Simulation summary

ScAlTe₃ in R3̄ by SCAN+rVV10 => energy of mixing from Sc2Te3 and Al2Te3 in the R-3 structure 37.34 meV/atom